C₄H₇InO₅ [#63]
functional: r²SCAN+rVV10
ρ_calc: 2.40 g/cm³

La₂CoAlO₆ [#148]
functional: r²SCAN+U
ρ_calc: 6.99 g/cm³

ZrInGa₂ [#123]
functional: r2SCAN
remark: elastically unstable
ρ_calc: 7.59 g/cm³

Sr2Ge3O8 [C2/m]
functional: r2SCAN
ρ_calc: 5.27 g/cm³